Computed values

Within r2SCAN, a neutral Mg monovacancy (V<sub>Mg</sub>) (site 3 of 4) in ordered Mg<sub>0.875</sub>Zn<sub>0.125</sub>O in Cmmm (64-atom simulation cell) is found to have a net magnetic moment of the simulation cell (spin only) of 2 μB and a maximum spin magnetic moment on a single atom of 0.220 μB.